gas-phase reaction Ni(nacnac)2 → Ni(nacnac) + nacnac, nacnac: N,N'-dimethyl-2,4-pentanediiminato / PBE0-D3(BJ) (remark: not checked against measurements) / ΔH_diss(298 K) of the bond 355.5 kJ mol⁻¹ / entropy change of the reaction at 298 K and 1 bar 209 J/(mol K)
amorphous gallium zinc oxide with an atomic Ga:Zn ratio of 2:1, O atom (bonded to 2 Ga and 1 Zn; 3.81 Å from the defect) at interstitial H (charge +1; as a hydroxyl; nearest metals Ga at 2.2 Å, Ga at 2.3 Å, Ga at 2.6 Å, Ga at 2.8 Å and Ga at 3.4 Å) / LAK on r2SCAN geometries (remark: such values missed their lab check; a learned potential made the glass) / ¹⁷O quadrupole coupling constant (C_Q) 4.63 MHz